First-principles data

DFT (r2SCAN) run on Y₃Sc₂BN₆ (Cm) finished: ρ = 4.787 g/cm³, average nearest-neighbor distance = 2.015 angstrom, lattice parameter a = 14.88 angstrom, b lattice parameter = 3.226 angstrom, lattice constant c = 6.725 angstrom, interaxial angle β in the conventional cell = 103.9 degrees
DFT-PBEsol run on Bi₂RuAlO₆ (P4/mmm) finished: ρ = 9.371 g/cm³, average nearest-neighbor distance = 2.052 angstrom, lattice parameter a = 5.488 angstrom, lattice constant c = 3.778 angstrom, mean Al-site bond distance (CN = 6) = 1.888 angstrom
DFT-PBEsol run on cubic perovskite SrFeO₃ (Pm3̄m) finished: ρ = 5.816 g/cm³, average nearest-neighbor distance = 2.055 angstrom, lattice parameter a = 3.795 angstrom, mean Fe-site bond distance (CN = 6) = 1.898 angstrom [measured: density 5.488 g/cm³ (perovskite, from unit-cell volume), a = 3.869 Å (perovskite type)]
DFT-PBE run on Ti₂MoMn (P2/m) finished: ρ = 7.002 g/cm³, average nearest-neighbor distance = 2.568 angstrom, lattice parameter a = 2.776 angstrom, b lattice parameter = 4.148 angstrom, lattice constant c = 5.134 angstrom, interaxial angle β in the conventional cell = 98.34 degrees
rev-vdW-DF2 run on In₃B₃N₅As (P3m1) finished: ρ = 6.214 g/cm³, average nearest-neighbor distance = 1.829 angstrom, lattice parameter a = 2.935 angstrom, lattice constant c = 18.70 angstrom, mean distance between the In site and its first-shell neighbors = 2.092 angstrom
DFT-PBE run on AgCu2Co2 (R3m) finished: ρ = 9.100 g/cm³, average nearest-neighbor distance = 2.559 angstrom, lattice parameter a = 2.618 angstrom, lattice constant c = 32.55 angstrom, mean Co-site bond distance (CN = 12) = 2.613 angstrom
DFT-PBE run on GeTi₂O₆ (C222) finished: ρ = 2.519 g/cm³, average nearest-neighbor distance = 1.791 angstrom, lattice parameter a = 5.708 angstrom, b lattice parameter = 9.792 angstrom, lattice constant c = 6.235 angstrom, mean Ti-site bond distance (CN = 4) = 1.818 angstrom
DFT-PBEsol run on AgLaTa₂O₇ (P4/mmm) finished: ρ = 7.500 g/cm³, average nearest-neighbor distance = 2.097 angstrom, lattice parameter a = 3.820 angstrom, lattice constant c = 10.94 angstrom, mean Ag-site bond distance (CN = 8) = 3.019 angstrom
DFT-PBE run on RuAg (P-6m2) finished: ρ = 11.01 g/cm³, average nearest-neighbor distance = 2.743 angstrom, lattice parameter a = 2.743 angstrom, lattice constant c = 4.836 angstrom, mean Ru-site bond distance (CN = 12) = 2.817 angstrom
DFT (r2SCAN) run on Ba₃SnTi₂O₉ (Amm2) finished: ρ = 6.345 g/cm³, average nearest-neighbor distance = 2.110 angstrom, lattice parameter a = 12.04 angstrom, b lattice parameter = 5.773 angstrom, lattice constant c = 5.799 angstrom, mean Sn-site bond distance (CN = 6) = 2.061 angstrom
DFT-PBEsol run on SrSnRhO4 (I4mm) finished: ρ = 6.756 g/cm³, average nearest-neighbor distance = 2.070 angstrom, lattice parameter a = 3.883 angstrom, lattice constant c = 12.17 angstrom, mean Sn-site bond distance (CN = 9) = 2.575 angstrom
DFT-PBEsol run on cubic WO₃, +1% equibiaxial strain in (001) finished: ρ = 6.843 g/cm³, average nearest-neighbor distance = 1.912 angstrom, minimum distance from O to its nearest neighbors = 1.901 angstrom, longest O–X distance (X = first-shell neighbor) = 1.923 angstrom, strain component in the direction normal to (001) = -0.138 % [measured: unstrained WO3 (P21/c): density 7.16 g/cm³ (specific gravity)]